DFT results

Compound & System & Functional & Remark & Bader charge of Al (ground state) [e] & Bader charge of Al (with the core hole, counting its charge) [e] \\
\hline
amorphous Al2O3 with 7.2 OH per nm² & surface Al atom (bonded to 5 O, and to Br of the adsorbate; 2.0 Å below the adsorbate-free surface's top heavy atom) beside intact adsorbed HfBr4, coverage 0.90 per nm² & r2SCAN on r2SCAN+rVV10 geometries & one small patch, and a learned potential made the glass; the surface is metastable, as it has a lower form; a bond of the surface opens & 2.50 & 2.85 \\